Crystal & Case & Method & Result \\
\hline
protolysis reaction GaF3(g) + HN(CH3)2(g) → Ga(N(CH3)2)F2(g) + HF(g) & - & ωB97X-D3(BJ) & Ga-F distance (reacting bond in the first reactant) 1.73 Å; Ga-F Mayer bond order (reacting bond in the first reactant) 1.06; Hirshfeld charge on the Ga in the first reactant 0.83 e; H-N distance (reacting bond in the second reactant) 1.01 Å; H-N Mayer bond order (reacting bond in the second reactant) 0.98 \\
product complex of the vapor-phase ligand redistribution AlF3 + Ga(CH3)3 → Al(CH3)F2 + Ga(CH3)2F & singlet & ωB97X-D3(BJ) & Ga-F distance (bond that the reaction forms) 2.01 Å; Ga-F Mayer bond order (bond that the reaction forms) 0.39 \\